## Ba4Ge3S9Cl2 (P6_3)
r2SCAN+rVV10 results
nearest neighbours (Ge–S): 2.16 Å
nearest neighbours (Ba–Cl): 2.96 Å

## C9H11NO6S (P-1)
r2SCAN+rVV10 results
nearest neighbours (O–S): 1.46 Å

## MgTiPd6 (P4/mmm)
r2SCAN results
nearest neighbours (Pd–Pd): 2.73 Å
nearest neighbours (Ti–Pd): 2.73 Å
nearest neighbours (Mg–Pd): 2.77 Å

## BaNiZn4 (Immm)
r2SCAN results
nearest neighbours (Ni–Ni): 2.30 Å
nearest neighbours (Zn–Zn): 2.37 Å
nearest neighbours (Ni–Zn): 2.38 Å
nearest neighbours (Ba–Zn): 3.50 Å

## Ag2PbThBr8 (P-1)
r2SCAN+rVV10 results
nearest neighbours (Ag–Br): 2.59 Å
nearest neighbours (Th–Br): 2.82 Å
nearest neighbours (Pb–Br): 2.98 Å

## Ag7PdF12 (R-3)
r2SCAN results
nearest neighbours (Pd–F): 1.95 Å
nearest neighbours (Ag–F): 2.17 Å

## K4Ba3PaO8 (C2/m)
r2SCAN results
nearest neighbours (Pa–O): 2.23 Å
nearest neighbours (Ba–O): 2.44 Å
nearest neighbours (K–O): 2.76 Å

## Sc3Cu4 (I4/mmm)
r2SCAN results
nearest neighbours (Cu–Cu): 2.64 Å
nearest neighbours (Sc–Cu): 2.69 Å